DFT results

| crystal | space group | case | functional | average DOS within approximately ±0.2 eV of the Fermi level [states/eV per atom] |
|---|---|---|---|---|
| YCo₂Ge₂(100) surface | No. 129 | thickness t = 8.0 Å | DFT-PBEsol | 0.725 |